With ωB97X-D3(BJ), we obtain for the reactant complex of the gas-phase protolysis SnCl4 + CH3CH2OH → Sn(CH3CH2O)Cl3 + HCl (singlet) a ΔS(298 K, 1 bar) relative to separated reactants of -144.8 J/(mol K) and a net charge of the first reactant fragment from Hirshfeld population analysis of -0.19 e.
Calculations on the pre-reaction complex of the gas-phase protolysis Sc(CH₃O)Cl₂ + CH₃OH → Sc(CH₃O)₂Cl + HCl (spin singlet) with ωB97X-D3(BJ) yield a ΔS(298 K, 1 bar) relative to separated reactants of -146.2 J/(mol K) and a net charge of the first reactant fragment from Hirshfeld population analysis of -0.28 e.
Calculations on the reactant complex of the gas-phase ligand exchange Al(CH3)2Cl + Al(N(CH3)2)3 → Al(N(CH3)2)(CH3)Cl + Al(N(CH3)2)2(CH3) (singlet) with ωB97X-D3(BJ) yield a ΔS(298 K, 1 bar) relative to separated reactants of -197.3 J/(mol K), a r_Cl–Al (extra reactant–reactant bond) of 2.29 angstrom, a Cl-Al Mayer bond order (extra bond between the reactants) of 0.64 and a net charge of the first reactant fragment from Hirshfeld population analysis of -0.03 e.
Calculations on the prereaction adduct in the vapor-phase silylation Ta(CH₃)₃Cl₂ + Si₂H₆ → Ta(SiH₃)(CH₃)₂Cl₂ + SiH₃CH₃ (spin singlet) with ωB97X-D3(BJ) yield a ΔS(298 K, 1 bar) relative to separated reactants of -130.6 J/(mol K) and a net charge of the first reactant fragment from Hirshfeld population analysis of 0.03 e.